Crystal  Space group  System  Method  Result
Y4GaAu3  Cm, No. 8  -  HSE06  electronic density of states near the Fermi level (within about 0.4 eV) 0.495 states/eV per atom
Y8As3Te4Se  R-3m, No. 166  neutral arsenic vacancy defect (Vac_As), supercell size: 32 atoms  r2SCAN  avg. 1NN radial relaxation around the defect (+ outward, − inward) 0.003 angstrom; greatest distance moved by any host atom 0.054 angstrom
YAu (100)  Cmcm, No. 63  film thickness 11.1 Å  TM  WF 3.38 eV
Ru7Rh2Pt  P-6m2, No. 187  -  r²SCAN+rVV10  electronic density of states near the Fermi level (within about 0.4 eV) 0.957 states/eV per atom